trigonal Ga₂Pd₂ScAc [P3̄m1] was studied in DFT (r2SCAN), where its absorptive part of the interband relative permittivity at 3 eV equals 9.5 and its absorptive part of the interband relative permittivity at 5 eV equals 7.3. triclinic C₁₆H₁₄O₄S₂ [P1̄] was studied in r²SCAN+rVV10, where its number of electrons in occupied 3p states per S atom equals 3.8 and its VBM-referenced center of mass of the occupied S 3p partial DOS equals -3.09 eV. hexagonal IrFeCr [P6̄m2] was studied in DFT (r2SCAN), where its absorptive part of the interband relative permittivity at 3 eV equals 29 and its absorptive part of the interband relative permittivity at 5 eV equals 9.3. rhombohedral PbRb₄Br₆ [R3̄c] was studied in r²SCAN shifted to the HSE06 gap+SOC, where its static refractive index n(0) equals 1.81, its electronic contribution to the dielectric constant equals 3.27, its refractive index at 589 nm equals 1.87, its Δn(λ → ∞) equals 0.006, its double refraction for 589 nm light equals 0.006 and its V-number equals 18. orthorhombic PtIrRh₂ [Pmmm] was studied in DFT (r2SCAN), where its EFG tensor eigenvalue V_zz for Rh equals 0.35 ×10²¹ V/m² and its rhodium electric field gradient (EFG) asymmetry parameter equals 0.52. Within r²SCAN+rVV10, orthorhombic ZnBaS₂ [Pnma] is found to have a bulk modulus of 48 GPa. Within DFT (r2SCAN), Na2YPuS4 [P2/m] is found to have a site-resolved magnetic moment (Pu) of 4.71 Bohr magnetons. Within DFT (r2SCAN), La8Mg3 [C2/m] is found to have an average La Bader charge of 0.27 e and an average Mg Bader charge of -0.72 e.